Calculated properties

Crystal	Symmetry	Theory	Calculated E_gap [eV]	measured
Ba₃B₁₀O₁₇Br₂	C2/c, no. 15	DFT (r2SCAN)	5.18	-
francium gold bromide Fr₂AuBr₇	I4/mmm, no. 139	r2SCAN+rVV10	1.39	-
Ti2TeS6	C2/m	hybrid DFT (HSE06)	0.66	-
rubidium scandium bismuth sulfide Rb₂Sc₂Bi₂S	I4/mmm, no. 139	hybrid DFT (HSE06)	0.00	-
Co3Pt12Zn	P4/mmm	DFT (r2SCAN)	0.00	-
La₂Y₅Sc₂ intermetallic	P-1, no. 2	DFT (r2SCAN)	0.00	-
HfWCr intermetallic	Imma, no. 74	DFT (r2SCAN)	0.00	-
PbFeBrCl4	P-1	hybrid DFT (HSE06)	2.69	-
Fe₂La₂O₃S₂	I4/mmm, no. 139	DFT (r2SCAN)	0.64	-
beta-Sn	-	hybrid DFT (HSE06)	0.00	band gap = 0 eV (a metal, no gap)
BaPdS₂O₈	C2/m, no. 12	hybrid DFT (HSE06)	3.33	-
niobium aluminum boride Nb₄AlB	P4/mcc, no. 124	DFT (r2SCAN)	0.00	-